Simulation summary

tantalum diffusion along the Σ5 (310)[001] symmetric tilt grain boundary in fcc rhodium by PBEsol (remark: the same calculation in r2SCAN missed its lab check) → segregation energy from its most stable site in bulk Rh (negative if bound) -0.22 eV